Simulation summary

Within r²SCAN, a self-trapped hole in NaBa4Sb3O12 in Im-3m is found to have a trapping energy of 0.47 eV, a level above valence band of 1.53 eV, a distortion energy of 1.06 eV and a hopping barrier of 0.15 eV.

Within r²SCAN+rVV10, C9H6N3O7Tb in P-1, no. 2 (remark: 4f levels left out) is found to have an energy above hull of 175 meV/atom and a density of 2.70 g/cm³.

Within HSE, a zinc-for-gallium substitution neighboring a chlorine-for-oxygen substitution in β-Ga2O3 in C2/m, no. 12 is found to have a binding energy (positive if they attract) (Fermi level at the host's own trapped hole's level) of 0.18 eV, a binding energy (positive if they attract) (Fermi level at mid-gap) of 0.99 eV, a binding energy (positive if they attract) (Fermi level at the conduction band's bottom) of 0.99 eV and a binding energy (positive if they attract) (between neutral defects) of 4.20 eV.

Within DD-RSH-CAM, a sulfur-for-fluorine substitution in LiSbF6 in R-3, no. 148 (remark: further charges may be stable) is found to have a transition level above valence band (+3/+2) of 5.49 eV, a transition level below conduction band (+3/+2) of 7.15 eV, a transition level above valence band (+2/+1) of 6.12 eV, a transition level below conduction band (+2/+1) of 6.51 eV, a transition level above valence band (+1/0) of 6.29 eV and a transition level below conduction band (+1/0) of 6.34 eV.

Within HSE, the (100) surface of MgZrF6 in Fm-3m (ending in half a plane of F over MgZrF4, from the bulk band edges) is found to have an ionization energy of 11.87 eV.

Within r²SCAN with HSE06 band edges, a nitrogen-for-oxygen substitution in Na2Ba2UO2S4 in P-1, no. 2 (remark: further charges may be stable) is found to have a transition level above valence band (0/-1) of 0.87 eV and a transition level below conduction band (0/-1) of 1.69 eV.

Within r²SCAN with HSE06 band edges, a magnesium-for-gallium substitution in beta-Ga2Se3 in Cc, no. 9 (4a position (0, 0.09, 0), optimal growth conditions for forming this defect) (remark: further charges may be stable) is found to have a formation energy with Fermi level at valence band top (charge 0) of 0.84 eV and a formation energy with Fermi level at valence band top (charge -1) of 1.39 eV.

Within r²SCAN with HSE06 band edges, an aluminum-for-zinc substitution in CaZn3O4 in Cm, no. 8 (2a position (0.5, 0, 0.49), optimal growth conditions for forming this defect) is found to have a formation energy with Fermi level in mid gap of -1.21 eV.

Sn on Sb's site in Sb2O3 in Pccn was studied in HSE (remark: further charges may be stable), where its transition level above valence band (+1/-1) equals 0.81 eV and its transition level below conduction band (+1/-1) equals 2.39 eV.

A copper-on-platinum antisite defect in BiCuPtS3 in P2_12_12_1, no. 19 (at the defect's most favorable μ limit) was studied in r²SCAN with HSE06 band edges (remark: further charges may be stable), where its formation energy with Fermi level in mid gap equals 0.33 eV.

VSbSe4 in C2/m was studied in HSE, where its calculated layer band gap equals 0.81 eV.

Within HSE, the (001) surface of MgCd3Te4 in Amm2 (ending in half a plane of Cd over 2 Te, from the bulk band edges) is found to have an electron affinity of 3.76 eV.

Within r²SCAN+rVV10 with HSE06 band edges, a magnesium-for-yttrium substitution in LiCaYBr6 in P-31c, no. 163 (remark: further charges may be stable) is found to have a zero phonon line (electron capture at charge 0) of 3.74 eV, a relaxation energy (electron capture at charge 0) of 1.34 eV, a mean phonon energy (electron capture at charge 0) of 22 meV, a lower bound on the Huang Rhys factor (electron capture at charge 0) of 60.8, a classical barrier to nonradiative capture (electron capture at charge 0) of 1.07 eV and an emission peak if radiative (electron capture at charge 0) of 2.39 eV.

A tantalum-on-yttrium antisite defect in double perovskite Sr2YTaO6 was studied in r²SCAN with HSE06 band edges (remark: further charges may be stable), where its unpaired electrons (charge +2) equals 0.00 and its unpaired electrons (charge +1) equals 1.

A bromine-for-selenium substitution in Hg4BeSe5 in I-4, no. 82 (2c site (0, 0.5, 0.25), most favorable growth conditions for this defect) was studied in r²SCAN+rVV10 with HSE06 band edges, where its formation energy with Fermi level in mid gap equals -0.18 eV.

Within r²SCAN, the (11-2) surface of Tm2Al3Si2 in C2/m (ending in Si over Tm2Al3) is found to have a tensile surface stress averaged over directions of 1.1 N/m.